r²SCAN run on Ba2Ta2O7 (space group Imma), on the lattice of Ba2Bi2O7 (remark: without LO-TO splitting) finished: ω_max(Γ) = 752 1/cm
GGA-PBEsol run on trigonal Al2 Ni1 Ti1 (space group P3m1, #156) finished: elastic constant C13 = 74.83 GPa, elastic constant C33 = 245.4 GPa, elastic constant C44 = 28.95 GPa, direction-averaged Drude plasma frequency = 2.539 eV, free-carrier plasma energy in the ab plane = 2.330 eV, Drude plasma energy ħω_p along the c axis = 2.912 eV
AM05 run on tetragonal In2 Pt3 Ti1 (space group P4/mmm, #123) finished: DOS within ~0.2 eV of E_F = 0.353 states/eV per atom
HSE run on Ta2NiAl3 (space group P63/mmc), at 5 GPa finished: calculated band-gap energy = 0.0 eV
evGW@r2SCAN run on orthorhombic Ag1 Cs1 Rb1 Sb1 (space group Ama2, #40), +1.5% isotropic strain within the (001) plane finished: calculated lowest direct band-gap energy E_dir = 2.301 eV
WC run on tetragonal Cs1 F5 Sn2 (space group I4/mmm, #139) finished: Θ_D (elastic) = 223.1 K
r²SCAN run on orthorhombic Al3 O10 Si2 Y1 (space group Pnn2, #34) (remark: doubtful) finished: harmonic mean of the directional hole effective masses = 2.514 m_e
PBEsol+DMFT run on tetragonal Ni1 Ru1 (space group P4/mmm, #123), lattice parameters set to NiPt values finished: largest paramagnetic-state d-shell local moment at long times = 0.287 μB, largest instantaneous d-shell magnetic moment = 1.628 μB, mass enhancement factor = 1.474
SevenNet-l3i5+D3(BJ) (machine-learned potential) run on tetragonal Al4 As2 N1 Sb1 (space group I-4, #82) finished: lowest q = 0 optical phonon frequency ν_opt (minus sign if imaginary) = 96.38 1/cm
GGA-PBEsol run on tetragonal Ag1 Al3 Zr4 (space group I4/mmm, #139) finished: lowest q = 0 optical phonon frequency ν_opt (minus sign if imaginary) = 105.2 1/cm, ab-plane electron-phonon resistivity at 300 K = 24.32 μΩ·cm, c-axis ρ_e-ph at 300 K = 99.28 μΩ·cm, electron-phonon coupling parameter = 0.572, 300 K electron mean free path = 4.213 nm
MACE-MPA-0 (machine-learned potential) run on monoclinic Fe5 Ru1 (space group C2/m, #12) finished: bulk modulus B = 185 GPa
GGA-PBEsol run on monoclinic ordered Ga1.5Al0.5Se0.5Te2.5 (space group Cm, #8) finished: volume per atom = 30 Å3/atom
HSE run on AgMg2GaO4 (space group I-42m), +3.38% shear strain between [001] and [100] finished: calculated band-gap energy = 2.4 eV
LAK run on cubic Au1 Cu1 (space group Pm-3m, #221) (remark: doubtful) finished: mean Fermi velocity ⟨v_F⟩ = 10.85 10⁵ m/s
PET-OMat-S (machine-learned potential) run on tetragonal Nb1 Sb1 Zr1 (space group I4/mmm, #139) (remark: without LO-TO splitting) finished: ω_max(Γ) = 226 1/cm
HSE run on cubic Ir1 Ti1 V2 (space group F-43m, #216) finished: DOS within ~0.2 eV of E_F = 0.666 states/eV per atom, mean Fermi velocity ⟨v_F⟩ = 4.256 10⁵ m/s